First-principles data

crystal & space group & case & theory & remark & largest displacement of a host atom [angstrom] \\
\hline
Cs$_2$KCdF$_6$ & C2/m, #12 & neutral $\mathrm{V_{F}}$ defect (4-fold site), periodic cell with 30 atoms & GGA-PBEsol & - & 1.167 \\
Sr$_2$HfPtO$_6$ & C2/m, #12 & neutral $\mathrm{O_{i}}$ defect, periodic cell with 30 atoms & HSE & - & 0.385 \\
La8AsP3Te4 & R-3m & neutral P interstitial, 32-atom cell & r²SCAN & - & 0.981 \\
Sc$_{10}$In$_3$Te$_3$ & P$\bar{6}$2m, #189 & neutral $\mathrm{V_{Sc}}$ defect (next to 3 In, 10 Sc and 2 Te), periodic cell with 32 atoms & r²SCAN & - & 0.218 \\
MnGe$_2$Cl$_6$ & C2/m, #12 & neutral $\mathrm{H_{i}}$ defect, periodic cell with 27 atoms & rev-vdW-DF2 & - & 0.657 \\
Ba$_5$Ga$_5$Sn & P$\bar{6}$m2, #187 & neutral $\mathrm{Ba_{i}}$ defect, periodic cell with 33 atoms & r²SCAN & - & 0.976 \\
SrAg2GaSn & Imm2 & neutral Ga interstitial, 25-atom cell & r²SCAN & - & 0.957 \\
ScCu3Ga2 & P63/mmc & neutral H interstitial, 36-atom cell & r²SCAN & - & 0.358 \\
Ga$_2$NAs & Pmc2$_1$, #26 & neutral $\mathrm{As_{Ga}}$ defect (site 2 of 2), periodic cell with 32 atoms & r²SCAN & - & 0.321 \\
Hf3Nb3TiC7 & Cm & neutral C interstitial, 42-atom cell & r²SCAN & - & 0.435 \\
ZrRh5Si & P4/mmm & neutral Ar interstitial, 28-atom cell & r²SCAN & - & 2.690 \\
WMo$_2$AlN$_4$ & P3m1, #156 & neutral $\mathrm{H_{i}}$ defect, periodic cell with 32 atoms & r²SCAN & - & 0.061 \\
LiHg2AlSe4 & I-4 & neutral Al interstitial, 40-atom cell & r²SCAN & - & 0.918 \\
ordered In$_{0.875}$Ga$_{0.125}$P$_{0.875}$Sb$_{0.125}$ & Cm, #8 & neutral $\mathrm{P_{i}}$ defect, periodic cell with 32 atoms & r²SCAN & - & 0.954 \\
SrCaSn & P31m, #157 & neutral $\mathrm{Sr_{i}}$ defect, periodic cell with 27 atoms & r²SCAN & - & 2.294 \\
La$_4$RhPd & P4/mcc, #124 & neutral $\mathrm{O_{i}}$ defect, periodic cell with 24 atoms & r²SCAN & - & 0.158 \\
In$_5$AlAs$_3$Sb$_3$ & Pm, #6 & neutral $\mathrm{H_{i}}$ defect, periodic cell with 24 atoms & r²SCAN & - & 0.626 \\
AgNCO & R3m, #160 & neutral $\mathrm{H_{i}}$ defect, periodic cell with 32 atoms & r²SCAN & - & 0.353 \\
MnZn$_2$WO$_6$ & R3, #146 & neutral $\mathrm{F_{i}}$ defect, periodic cell with 40 atoms & HSE & not the ground state & 0.766 \\
MnAuO3 & P21/m & neutral Au interstitial, 30-atom cell & r²SCAN & not the ground state & 1.450 \\
Ti$_3$Bi & C2, #5 & neutral $\mathrm{Ti_{i}}$ defect, periodic cell with 32 atoms & r²SCAN & - & 0.286 \\
Y2Sc4AlN7 & R-3m & neutral Li interstitial, 42-atom cell & r²SCAN & - & 0.227 \\
La$_2$TiIr$_3$Si$_4$ & P$\bar{4}$m2, #115 & neutral $\mathrm{H_{i}}$ defect, periodic cell with 30 atoms & r²SCAN & - & 0.167 \\
Sc2PdCu & Fm-3m & neutral O interstitial, 32-atom cell & r²SCAN & - & 0.442 \\